First-principles data

| Crystal | Symmetry | Case | Method | T_N^MFA (disordered-spin method) [K] |
|---|---|---|---|---|
| Cu2Ni2MnF10 | P2_1/c | transition: Néel | r2SCAN disordered spins | 210 |